With DFT (r2SCAN), we obtain for ScVFe in #74 a quadrupole coupling size (V) of 3.20 MHz, a highest NQR line (V) of 0.655 MHz, a field gradient Vzz (Fe) of -3.36 ×10²¹ V/m² and a field gradient's asymmetry (Fe) of 0.24. Calculations on Na2ZnV2O7 in #113 with DFT (r2SCAN) yield a quadrupole coupling size (Zn) of 6.50 MHz, a highest NQR line (Zn) of 1.95 MHz, a field gradient Vzz (V) of -2.81 ×10²¹ V/m², a field gradient's asymmetry (V) of 0.96, a quadrupole coupling size (V) of 3.54 MHz and a highest NQR line (V) of 0.683 MHz. Calculations on Ba2MgBr6 in #14 with r²SCAN+rVV10 yield a quadrupole coupling size (Mg) of 3.19 MHz and a highest NQR line (Mg) of 0.855 MHz. With r²SCAN+U, we obtain for CsBaPuBr6 in P-31c a quadrupole coupling size (Ba) of 23.5 MHz, a highest NQR line (Ba) of 11.8 MHz, a field gradient Vzz (Br) of 7.90 ×10²¹ V/m², a field gradient's asymmetry (Br) of 0.67, a quadrupole coupling size (Br) of 59.0 MHz and a highest NQR line (Br) of 31.6 MHz. Calculations on HfAu4Ga in #65 with DFT (r2SCAN) yield a quadrupole coupling size (Ga) of 5.11 MHz and a highest NQR line (Ga) of 2.70 MHz. Calculations on CsLi2UBr6 in #15 with r²SCAN+U yield a quadrupole coupling size (Li) of 0.027 MHz and a highest NQR line (Li) of 0.014 MHz. Calculations on BaNi2As2 in #15 with DFT (r2SCAN) yield a quadrupole coupling size (Ni) of 10.8 MHz, a highest NQR line (Ni) of 6.18 MHz, a field gradient Vzz (As) of 6.60 ×10²¹ V/m², a field gradient's asymmetry (As) of 0.67, a quadrupole coupling size (As) of 49.6 MHz and a highest NQR line (As) of 26.6 MHz. Calculations on CaIrZnGe in #160 with DFT (r2SCAN) yield a quadrupole coupling size (Zn) of 25.7 MHz, a highest NQR line (Zn) of 7.72 MHz, a field gradient Vzz (Ge) of 14.8 ×10²¹ V/m², a field gradient's asymmetry (Ge) of 0.00, a quadrupole coupling size (Ge) of 70.2 MHz and a highest NQR line (Ge) of 11.7 MHz. Calculations on Ca2Cu4AsP3 in #115 with DFT (r2SCAN) yield a quadrupole coupling size (As) of 145 MHz and a highest NQR line (As) of 72.4 MHz. With DFT (r2SCAN), we obtain for LiSrHg2F8 in #2 a quadrupole coupling size (Sr) of 10.3 MHz and a highest NQR line (Sr) of 1.57 MHz. Calculations on CdGaAlS4 in #82 with DFT (r2SCAN) yield a quadrupole coupling size (S) of 13.6 MHz and a highest NQR line (S) of 7.44 MHz. Calculations on Ti3CrCo2 in P4/mmm with DFT (r2SCAN) yield a quadrupole coupling size (Co) of 16.0 MHz and a highest NQR line (Co) of 3.44 MHz. Calculations on LiEuB3S6 in #9 with DFT (r2SCAN) yield a quadrupole coupling size (Eu) of 123 MHz and a highest NQR line (Eu) of 33.3 MHz. Calculations on HfCoPd2 in #123 with DFT (r2SCAN) yield a quadrupole coupling size (Co) of 7.42 MHz, a highest NQR line (Co) of 1.59 MHz, a field gradient Vzz (Pd) of -5.88 ×10²¹ V/m², a field gradient's asymmetry (Pd) of 0.10, a quadrupole coupling size (Pd) of 93.8 MHz and a highest NQR line (Pd) of 28.1 MHz. Calculations on Li2MnCl5 in #8 with r²SCAN+U yield a quadrupole coupling size (Mn) of 4.62 MHz and a highest NQR line (Mn) of 1.23 MHz. Calculations on C5H3N3OS in C2/c with r²SCAN+rVV10 yield a quadrupole coupling size (S) of 26.8 MHz and a highest NQR line (S) of 13.8 MHz. Calculations on C6H8Cl2CuN2 in #12 with r²SCAN+rVV10 yield a quadrupole coupling size (Cu) of 55.1 MHz and a highest NQR line (Cu) of 28.0 MHz. With DFT (r2SCAN), we obtain for CoInNbS3 in P21/m a quadrupole coupling size (In) of 90.0 MHz, a highest NQR line (In) of 13.9 MHz, a field gradient Vzz (Nb) of -5.56 ×10²¹ V/m², a field gradient's asymmetry (Nb) of 0.42, a quadrupole coupling size (Nb) of 43.0 MHz and a highest NQR line (Nb) of 7.07 MHz. With DFT (r2SCAN), we obtain for Sc2CoIr in P4/mmm a quadrupole coupling size (Co) of 8.03 MHz and a highest NQR line (Co) of 1.72 MHz. With r²SCAN+rVV10, we obtain for NH4BF4 in #62 a quadrupole coupling size (B) of 0.024 MHz and a highest NQR line (B) of 0.012 MHz. Calculations on RbCaUI6 in #163 with r²SCAN+U yield a quadrupole coupling size (Ca) of 0.149 MHz, a highest NQR line (Ca) of 0.032 MHz, a field gradient Vzz (I) of -12.2 ×10²¹ V/m², a field gradient's asymmetry (I) of 0.40, a quadrupole coupling size (I) of 203 MHz and a highest NQR line (I) of 59.2 MHz. With r²SCAN+rVV10, we obtain for NiV2S6 in #12 a quadrupole coupling size (V) of 2.89 MHz and a highest NQR line (V) of 0.618 MHz. With DFT (r2SCAN), we obtain for Pt2GaSb in P-6m2 a quadrupole coupling size (Sb) of 40.9 MHz and a highest NQR line (Sb) of 12.3 MHz. With r²SCAN+rVV10, we obtain for Hg6As2Br2Cl in #2 a quadrupole coupling size (Br) of 249 MHz, a highest NQR line (Br) of 125 MHz, a field gradient Vzz (Cl) of -9.70 ×10²¹ V/m², a field gradient's asymmetry (Cl) of 0.21, a quadrupole coupling size (Cl) of 19.2 MHz and a highest NQR line (Cl) of 9.65 MHz.